[HSE06 on r2SCAN geometries] silicon (Fd-3m, #227), lanthanum interstitial at the 90° Shockley partial, Burgers vector 1/6⟨112⟩, line along ⟨110⟩, glide plane (111), core structure: glide set, with the single-period reconstruction, one defect per 15.4 Å of line (remark: not checked against measurements): thermodynamically stable defect charge state at the core, midgap Fermi level = 1 e, thermodynamically stable defect charge state in bulk, midgap Fermi level = 1 e, charge transition level ε(+3/+2) at the dislocation core, relative to the bulk VBM = 0.30 eV, charge transition level ε(+2/+1) at the dislocation core, relative to the bulk VBM = 0.48 eV, charge transition level ε(+3/+1) in the bulk, relative to the VBM = 0.13 eV, charge transition level ε(+1/0) in the bulk, relative to the VBM = 0.67 eV